Computed values

compound; space group; case; theory; remark; result
Mo3 cluster on freestanding monolayer MoS2 with one in 16 top S atoms missing; -; lowest form found, unreacted with the surface; rev-vdW-DF2; "the same calculation in r2SCAN+rVV10 missed its lab check; each separated part has a vacancy of its own; rests on an intact structure that is metastable against reacting with the surface; the flat form isn't level"; "energy gain per atom on clustering of isolated adatoms (positive if clustering is favourable) 0.08 eV; reaction energy for cluster(N) → cluster(N−1) + isolated adatom, all adsorbed -0.17 eV"
gaseous GeH2Cl⁻; -; singlet, anion of: chlorogermyl radical; ωB97X-D3(BJ); -; "harmonic wave number ν̃ of vibration 1 of 6 in order of increasing energy 289 cm-1; harmonic wave number ν̃ of vibration 2 of 6 in order of increasing energy 637 cm-1; harmonic wave number ν̃ of vibration 3 of 6 in order of increasing energy 677 cm-1; harmonic wave number ν̃ of vibration 4 of 6 in order of increasing energy 911 cm-1; harmonic wave number ν̃ of vibration 5 of 6 in order of increasing energy 1820 cm-1; harmonic wave number ν̃ of vibration 6 of 6 in order of increasing energy 1822 cm-1"
NH adlayer on the Si-terminated NiSi2(111) surface; -; 1.15 nm² cell; rev-vdW-DF2; "the surface itself rearranges; lies above a mixture of thinner and denser layers in rev-vdW-DF2"; "Φ at 5.2 adsorbates per nm² 4.00 eV; mean Bader charge per adsorbate at 5.2 per nm² -1.35 e; Φ at 7.8 adsorbates per nm² 3.65 eV; mean Bader charge per adsorbate at 7.8 per nm² -1.36 e"
dissociative attachment process e + HOCl → Cl + OH⁻ in the gas phase; -; -; CCSD(T)//ωB97X-D3(BJ); not checked against measurements; thermochemical onset at 0 K 0.52 eV
3C-SiC; F-43m, No. 216; Ta in an interstitial position (Ta(i)), charge +3, no free-carrier scattering, 1e20 defects/cm³, 300 K, relaxation-time approximation; PBEsol (partly with r2SCAN force constants) + T-matrix and Boltzmann transport; "the same calculation in r2SCAN missed its lab check on dopants that give free carriers; the defect's scattering is probably a little low; may not be converged in the phonon mesh; from a small supercell, whose images affect the defect strongly; rough, as a distortion around the defect is nearly unstable"; "cut-off frequency below which phonon modes account for 50% of the lattice heat conduction 4.6 THz; cutoff phonon mean free path for 50% accumulation of κ_lat 61 nm"
adsorbate-free Si(100) with tilted dimers in a p(2×2) arrangement; -; "band of the antisymmetric C-H stretch of CH3 bonded to N (the higher in wavenumber of 2 such; 2 modes per cell) at the reacting site after the step SiMe3(NMe2) → SiMe3* + NMe2*, 1.2 nm² cell"; r2SCAN+rVV10; the product may have lower forms; "d_avg of the bonds involved in the stretching mode 1.093 Å; Cartesian harmonic force constant k coupling the two atoms along their bond 29.5 eV/Å²"
zinc blende GaN co-doped with 8.33% Ca and 8.33% Ti on the cation sites; -; stress-free, one quasi-random Ga40Ca4Ti4N48 cell; r²SCAN; not checked against measurements; total energy relative to the wurtzite structure 14.8 meV per formula unit
O vacancy occupied by two H in amorphous In-Ga-Zn oxide with In:Ga:Zn = 4:1:1; -; 7 sampled sites that can trap electrons, Fermi level at the conduction band minimum; HISS; "a learned potential made the glass; not checked against measurements"; fraction of sites with thermodynamically stable charge state +2 100 %
monoclinic Ga2O3; -; Cr incorporated on the Ga sublattice (Cr(Ga)), charge 0, spin 3/2, on the Ga site with 6 O at a mean 2.00 Å, about Cs symmetry, nucleus: O with 2 Ga at 1.83 Å and 1 Cr at 1.96 Å, 1.96 Å from the atom with the most spin; r2SCAN on HSE06 geometries; in a test radical the isotropic part was over 25% off the all-electron value; "Fermi contact hyperfine coupling a_iso of ¹⁷O 1.07 MHz; electron–nuclear dipolar coupling constant T for ¹⁷O (A∥ = A_iso + 2T) -1.22 MHz"
Cl-covered Si(001)-2×1; -; "reaction SiH4(g) + Cl* → H* + SiH3Cl(g) (exchange with a surface group; the two bonds swap partners) at a surface Ge atom next to Ge, 2.36 nm² cell"; ωB97M-V//r2SCAN+rVV10; "not checked against measurements; a higher saddle may lie on the way; includes a rearrangement after desorption; other bonds change too; the saddle covers only a later part of the step"; maximum uphill energy along the full pathway through desorption, from any state to any later one 1.36 eV
the gas-phase ion-pair formation e⁻ + Hf(OEt)4 → Hf(OEt)3⁺ + OEt⁻ + e⁻; -; -; PBE0-D3(BJ)//ωB97X-D3(BJ); not checked against measurements; thermochemical onset at 0 K 9.20 eV
individual W atom on the (110) surface of Mo; -; -; RPBE; the same calculation in r2SCAN+rVV10 missed its lab check on barriers; minimum activation energy for surface diffusion by hopping 0.677 eV
clean Cu(111); -; "reaction Hthd → thd* + H* (by O-H scission; Hthd = 2,2,6,6-tetramethyl-3,5-heptanedione (enol)), 1.48 nm² cell"; RPBE//r2SCAN+rVV10; not checked against measurements; reaction energy from the separated reactants to the adsorbed products 1.51 eV
RuTaTe4; Pmn21, No. 31; r2SCAN structure, axes a < b < c; HSE06; without dispersion, so weakly bound layers or chains may lie too far apart; areal ballistic conductance for transport normal to the (111) plane 0.247 ×10¹⁵ S/m²
ZnO in the NaCl (B1) structure containing 50% magnesium on the metal sites; -; stress-free, one quasi-random Zn24Mg24O48 cell; HSE06 on r2SCAN+rVV10 geometries; the same calculation in r2SCAN+rVV10 missed its lab check; total energy relative to the wurtzite structure 40.7 meV per formula unit
single Sb atom on freestanding 1H-WSe2 monolayer with an Se divacancy formed by removing the top and bottom Se atoms of one column; -; -; RPBE on r2SCAN+rVV10 geometries; not checked against measurements; penetration barrier through the sheet from the landing site 2.84 eV
wurtzite AlN with Sc on 16.7% of the cation sites; -; (0001) film at -1% biaxial strain, one quasi-random Al40Sc8N48 cell, uniform polarization reversal through the layered hexagonal structure; r²SCAN; "the same calculation in r2SCAN+rVV10 missed its lab check; real films switch at far lower fields"; "Ec,int from the path's maximum slope, forward direction 34.9 MV/cm; theoretical intrinsic coercivity from the steepest slope of the polarization-reversal path, backward 34.9 MV/cm"
sulfur on Al sites in the Al3Sc(111) / Ti-terminated TiN(111) coincidence interface; -; substituting for Al 1.1 Å from the interface plane, one solute atom per 0.87 nm², matched at 1:4 surface cells, rotated by 0°, TiN strained by -3.4% and -3.4%; r²SCAN; "not checked against measurements; an idealized interface, with no sites tried inside the TiN"; segregation energy relative to a substitutional site in bulk Al3Sc (negative = favorable segregation) -0.81 eV
a-InGaZnO (In:Ga:Zn = 1:3:2); -; "In atom (neighbours O at 2.04, 2.07, 2.09 and 2.14 Å; nearest metal Zn at 3.29 Å; 2.37 Å from the defect) at an O vacancy (charge +1; the missing O was bonded to 2 In, 1 Ga and 1 Zn; nearest metals In at 2.1 Å, Zn at 2.2 Å, In at 2.4 Å, Ga at 3.0 Å and Zn at 3.1 Å)"; HSE06 on r2SCAN geometries; "not checked against measurements; a learned potential made the glass; this method's Ga and In couplings were 30 to 70% too small in two measured radicals; the isotropic part lacks core polarization; this form is never the stable one in HSE06"; "¹¹⁵In isotropic hyperfine coupling constant 143 MHz; principal value of A(¹¹⁵In) with the smallest magnitude 136 MHz; intermediate-magnitude principal value of the ¹¹⁵In hyperfine tensor 137 MHz; A_max(¹¹⁵In) (hyperfine principal value of largest magnitude) 157 MHz"
aqueous cleavage of the Si-F bond of Si(OSiH3)3-F (a cluster model of fluorinated SiO2) by water (helped by NH4⁺); -; 3 further explicit waters, etchant at 1 mol/L, associative path; ωB97M-V/C-PCM//B3LYP-D4; "this method missed its lab check; the change with temperature is unreliable"; log10 of the Eyring rate constant per bond (s⁻¹) at 80 °C and 1 M etchant -3.6
SiI3N(CH3)2(ads) → N(CH3)2(ads) + SiI3(ads) on ZrSi2(021) (Si termination, axis order c < a < b); -; -; rev-vdW-DF2; "this method missed its lab check; the path may rise further; only an estimate, as no saddle converged"; "activation energy from the adsorbed reactant 0.05 eV; ETS − E(gas-phase reactant) -1.02 eV"
In-Zn-O in the amorphous phase (In:Zn at. ratio 5:1); -; "In atom (with a share of the trapped electrons; neighbours O at 2.19, 2.20, 2.27, 2.40 and 2.57 Å; nearest metal In at 2.99 Å; 1.76 Å from the defect) at an O vacancy (charge 0; the missing O was bonded to 4 In; nearest metals In at 1.8 Å, In at 2.0 Å, In at 2.8 Å, In at 2.8 Å and In at 3.7 Å)"; r²SCAN; "such values missed their lab check, which had only other elements; a learned potential made the glass; the structure isn't a minimum in HSE06; it may ionize in a larger cell; includes a lasting rearrangement of the glass"; "¹¹⁵In nuclear quadrupole coupling constant (C_Q) 196 MHz; asymmetry parameter η of the electric field gradient tensor 0.65"
(N2)_i in a-GaZnO (Ga:Zn = 2:1); -; at a site beside a void where it rests at charge 0 as an N2 molecule, with N bonded to no metal, and N bonded to no metal, Fermi level at the conduction band minimum, against N2 gas; DD-PBE0; "a learned potential made the glass; not checked against measurements; without dispersion; one site in one model"; E_f (q = 0) 0.51 eV
Ni adatom on Ni-terminated δ-Ni2Si(100); -; ideal cut, lowest-energy termination; RPBE + transition-state theory with r2SCAN vibrations; the same calculation in r2SCAN missed its lab check on pure metals' adatoms; "decimal logarithm of the defect diffusivity in cm²/s for surface migration along [010] at 300 °C -10.9; log10(δD_s / cm³ s⁻¹) at 100 °C along [010], stoichiometric crystal -28.0; log10(δD_s / cm³ s⁻¹) at 300 °C along [010], stoichiometric crystal -21.7; log10(δD_s / cm³ s⁻¹) at 400 °C along [010], stoichiometric crystal -19.9"
aqueous cleavage of the Y-O bond of Y(OH)2(H2O)-OSi(OH)3 (a cluster model of a silicate of Y) by water; -; 3 further explicit waters, in pure water, hydrolysis; PBE0-D3(BJ)/SMD//B3LYP-D4; "this method missed its lab check; the metal has fewer neighbors than in many solids, so may react far more easily than its film; the metal may hold too few waters; ωB97M-V's barriers on metals are below measured ones; forms with a further bridge, which can be much lower, were left out"; "maximum Gibbs energy rise from the reactants or any minimum to a later transition state at 25 °C 38.1 kJ mol⁻¹; log10 k (Eyring, per bond, k in s⁻¹, 25 °C, pure water) 6.1"
interstitial H in amorphous In-Ga-Zn oxide (In:Ga:Zn = 2:1:3); -; charge +1, as a hydroxyl whose O is bonded to Zn at 2.02 Å, In at 2.17 Å, Zn at 2.18 Å, with the next O 1.82 Å from H; r²SCAN; "a learned potential made the glass; this method's wavenumbers just missed their lab check"; "harmonic wavenumber of the O–H stretching mode 3399 cm-1; d_O-H 0.981 Å; H Bader charge 0.59 e"
the aqueous cleavage of the Si-O bond of Si(CH3)(OH)2-OSiH3 (a cluster model of a low-k organosilicate) by water (helped by H2SO4); -; 3 further explicit waters, etchant at 1 mol/L, its parts already together, associative path; ωB97M-V/SMD//B3LYP-D4; this method missed its lab check; Gibbs free energy of the product complex relative to the separated reactants at 25 °C 30.3 kJ mol⁻¹
a-InGaZnO4 (low density, 5.53 g/cc); -; "O atom (bonded to 1 In, 2 Ga and 1 Zn; 3.94 Å from the defect) at an O vacancy (charge +2; the missing O was bonded to 2 In and 1 Zn; nearest metals In at 2.2 Å, In at 2.4 Å, Zn at 2.6 Å, Zn at 3.7 Å and Zn at 3.7 Å)"; LAK on r2SCAN geometries; "such values missed their lab check; a learned potential made the glass"; ¹⁷O C_Q 3.79 MHz
dissociative attachment process e + RuO2I → O + RuOI⁻ in the gas phase; -; -; ωB97M-V//ωB97X-D3(BJ); "not checked against measurements; unsure, as CCSD(T) disagrees"; thermochemical onset at 0 K 1.99 eV
the product complex of the gas-phase ligand exchange WOCl4 + Al(N(CH3)2)3 → WO(N(CH3)2)Cl3 + Al(N(CH3)2)2Cl; -; singlet; PBE0-D3(BJ)//ωB97X-D3(BJ); not checked against measurements; relative enthalpy at 298 K (vs. separated reactants) -179.2 kJ mol⁻¹
CCH2CH2CCCHCHC* dissociation into CCH2CH2C* and CCHCHC* on Ru(0001); -; -; r2SCAN+rVV10//rev-vdW-DF2; not checked against measurements; energy change of the surface reaction, each species adsorbed on its own -0.48 eV
unsupported (110) nanosheet comprising 6 cationic layers of t-Hf0.5Zr0.5O2 (P42/nmc); -; indexed on a 3.6 × 3.6 × 5.2 Å cell, Hf and Zr in alternate planes, with 1 × (O replaced by 2 Cl) on each face per 26 Å² cell; LDA on r2SCAN+rVV10 geometries; "not checked against measurements; the film left that phase as it relaxed, and what it became depends on the search"; "surface excess energy per unit area, averaged over the top and bottom surfaces and referenced to the crystal and free HCl and H2O at 0 K 0.819 J/m²; formation energy relative to bulk monoclinic P21/c and gas-phase HCl and H2O at 0 K 308.0 meV per cation; surface reaction energy for HCl on the bare film, per O swapped for 2 Cl with H2O eliminated (negative if downhill) -2.242 eV; unsigned vacuum potential jump ΔV_vac between opposite faces 0.00 eV"